Calculated properties

At the r²SCAN+rVV10 level, Ag2PtBr5 (space group Cmcm) shows a luminous transmittance of a 10 nm thick film of 78 %, an energy width ΔE of the hyperbolic window of 1.57 eV and an average imaginary part of the interband relative permittivity (800–2500 nm) of 0.48.
According to DFT-HSE06, C24H30Cd2N2O10 (space group P-1) has a calculated direct gap E_g^dir of 5.34 eV and a calculated E_g^SOC of 5.33 eV.
At the DFT-r2SCAN level, ThV4O12 (space group I41/acd) shows a mean atoms-in-molecules (AIM) basin volume for Th of 17.1 Å³, a mean atoms-in-molecules (AIM) basin volume for V of 7.9 Å³ and a mean atoms-in-molecules (AIM) basin volume for O of 18.3 Å³.
At the DFT-r2SCAN level, Cr4InAlC2 (space group P-6m2) shows a log-log slope of magnetic moment versus volume of 1.48 and a K of 122 GPa.
At the DFT-r2SCAN level, Au5Sn2Ge2 (space group C2/m) shows a n(Au 5d) per atom summed over filled states of 9.6, a centroid of the occupied Au 5d PDOS (E_F = 0) of -4.97 eV, a n(Sn 5s) per atom summed over filled states of 1.7, a centroid of the occupied Sn 5s PDOS (E_F = 0) of -6.97 eV, a n(Sn 5p) per atom summed over filled states of 2.5 and a centroid of the occupied Sn 5p PDOS (E_F = 0) of -3.69 eV.
At the r²SCAN+rVV10 level, La2ZnSb (space group Amm2) shows a Bader partial charge averaged over La sites of 1.23 e, a Bader partial charge averaged over Zn sites of -0.93 e and a Bader partial charge averaged over Sb sites of -1.52 e.
At the r²SCAN+U level, NiNb2O6 (space group Pbcn) shows an electron effective mass along a of 1.8 m₀, an electron effective mass along b of 3.3 m₀ and a m_e* along c of 3.5 m₀.
At the r²SCAN shifted to the HSE06 gap+SOC level, CsScPo2 (space group P6_3/mmc) shows an ordinary refractive index at 589 nm of 3.07 and an index of refraction for c-polarized light (589 nm) of 3.08.
At the DFT-r2SCAN level, MoPt2Ag (space group P4/mmm) shows an ε_2 at 3 eV excluding the intraband (Drude) term of 18 and an ε_2 at 5 eV excluding the intraband (Drude) term of 8.3.
According to DFT-r2SCAN, MnPd9Te2 (space group P4/mmm) has a DOS at the Fermi level (SOC included) of 0.66 per eV per atom.
At the DFT-r2SCAN level, magnesium carbodiimide (MgCN2) (space group P6_3/mmc) shows an electron effective mass m* of 0.75 m₀.
According to DFT-r2SCAN, SrPt2GeSb (space group P2_1/m) has a mean atoms-in-molecules (AIM) basin volume for Sr of 18.3 Å³, a mean atoms-in-molecules (AIM) basin volume for Pt of 24.6 Å³, a mean atoms-in-molecules (AIM) basin volume for Ge of 17.2 Å³ and a mean atoms-in-molecules (AIM) basin volume for Sb of 22.8 Å³.
According to DFT-HSE06, KBa2Nb3O10 (space group P4/mmm) has a calculated direct gap E_g^dir of 3.24 eV and a calculated E_g^SOC of 2.83 eV.
According to DFT-r2SCAN, La2Pd3Ga4Ge (space group P-4m2) has a Bader partial charge averaged over La sites of 1.58 e, a Bader partial charge averaged over Pd sites of -1.01 e, a Bader partial charge averaged over Ga sites of 0.10 e and a Bader partial charge averaged over Ge sites of -0.52 e.
At the DFT-r2SCAN level, IrPd3Pt4 (space group I4/mmm) shows an ε_2 at 0.5 eV excluding the intraband (Drude) term of 214, an ε_2 at 0.75 eV excluding the intraband (Drude) term of 111, an ε_2 at 1 eV excluding the intraband (Drude) term of 59, an ε_2 at 1.25 eV excluding the intraband (Drude) term of 40, an ε_2 at 1.5 eV excluding the intraband (Drude) term of 31 and an ε_2 at 2 eV excluding the intraband (Drude) term of 22.
According to DFT-r2SCAN, MnZn6Ga (space group Amm2) has an atomic volume of 14.5 A^3/atom.